DFT results

Calculations on Ni-Si-Ta glass (33 at.% Si and 6 at.% Ta, balance Ni) with r²SCAN (remark: a learned potential made the glass; some cells are partly ordered) yield a specific electrical resistance at 300 K (Kubo-Greenwood) of 187 μΩ cm.
Calculations on amorphous hafnium aluminum zirconium oxide (Al/(Hf+Al+Zr) = 0.36, Zr/(Hf+Al+Zr) = 0.13) with r2SCAN+rVV10 (remark: a learned potential made the glass) yield an isochoric specific heat capacity from harmonic phonons at 100 K of 0.133 J/(g K), an isochoric specific heat capacity from harmonic phonons at 150 K of 0.209 J/(g K), an isochoric specific heat capacity from harmonic phonons at 200 K of 0.272 J/(g K), an isochoric specific heat capacity from harmonic phonons at 250 K of 0.321 J/(g K), an isochoric specific heat capacity from harmonic phonons at 300 K of 0.357 J/(g K) and an isochoric specific heat capacity from harmonic phonons at 400 K of 0.406 J/(g K).
With r2SCAN+rVV10, we obtain for amorphous Hf52Si48 oxynitride with 50% N (remark: a learned potential made the glass) a ⟨Z*⟩ of Hf of 4.70 e, a ⟨Z*⟩ of N of -2.78 e, a ⟨Z*⟩ of O of -2.36 e and a ⟨Z*⟩ of Si of 3.48 e.
With r2SCAN+rVV10, we obtain for amorphous silicon magnesium oxide (Si0.9Mg0.1O1.9) (remark: a learned potential made the glass; this method failed its lab check; its conductivities tend to be low) a thermal conductivity (Allen-Feldman, 600 K) of 1.19 W/mK.
Calculations on substitutional Ta on the Zr site in amorphous ZrAlO (atomic ratio Zr:Al:O = 18.2:18.2:63.6) (arithmetic mean over sites) with r²SCAN (remark: the same calculation in HSE06 failed its lab check; a learned potential made the glass) yield a charge-state transition level (0/+) referenced to the VBM of 3.54 eV, a charge-state transition level (−/0) referenced to the VBM of 3.98 eV and a charge-state transition level (−/+) referenced to the VBM of 3.76 eV.
Calculations on amorphous Co87Zr13 with r²SCAN (remark: a learned potential made the glass; some cells are partly ordered) yield an isochoric specific heat capacity from harmonic phonons at 500 K of 0.385 J/(g K) and an isochoric specific heat capacity from harmonic phonons at 600 K of 0.388 J/(g K).
Calculations on amorphous hafnium barium silicon aluminum oxide (Ba/(Hf+Ba+Si+Al) = 0.27, Si/(Hf+Ba+Si+Al) = 0.2, Al/(Hf+Ba+Si+Al) = 0.09) with r²SCAN (remark: a learned potential made the glass) yield a static relative permittivity of 12.348.
With HSE06, we obtain for substitutional In on the Ti site in amorphous SrTiO (atomic ratio Sr:Ti:O = 20:20:60) (arithmetic mean over sites) (remark: this method failed its lab check; a learned potential made the glass; the carrier often lies away from the defect) a charge-state transition level (2−/−) referenced to the VBM of 4.30 eV and a charge-state transition level (2−/−) under the CBM of 0.50 eV.
With r2SCAN+rVV10, we obtain for amorphous ZTO (Zn:Sn = 57:43) (remark: a learned potential made the glass) a density d of 6.21 g/cm³.
Calculations on amorphous Si14Ga6Se80 with r2SCAN+D3 (remark: a learned potential made the glass) yield a per-atom formation energy of -0.208 eV atom⁻¹.
Calculations on amorphous hafnium lanthanum zirconium oxide (La/(Hf+La+Zr) = 0.29, Zr/(Hf+La+Zr) = 0.27) with r²SCAN (remark: a learned potential made the glass) yield a static relative permittivity of 21.181.
Calculations on W-P glass (24 at.% P, balance W) with r²SCAN (remark: a learned potential made the glass; this method failed its lab check) yield a κe + κL at 600 K of 9.21 W/mK.
Calculations on amorphous Ta59Ge21Hf20 oxide with r²SCAN (remark: a learned potential made the glass) yield a static relative permittivity of 13.750.
Calculations on Cu at an interstitial site in amorphous SiNO (atomic ratio Si:N:O = 40:40:20) (arithmetic mean over sites) with HSE06 (remark: this method missed its lab check in oxides; a learned potential made the glass) yield a vertical level position in the gap measured from EV, charge change -1 to 0 of 1.58 eV and a vertical charge transition level below the CBM, charge -1 to 0 of 3.11 eV.
With r2SCAN+rVV10, we obtain for amorphous Hf82Al18 oxynitride with 14% N (remark: a learned potential made the glass; this method failed its lab check; its conductivities tend to be low) a thermal conductivity (Allen-Feldman, 600 K) of 0.969 W/mK.
Calculations on amorphous Si0.589C0.333N0.078:H (10 at.% H, ρ = 2.502 g/cm³) with r²SCAN (remark: a learned potential made the glass) yield a static relative permittivity of 12.451.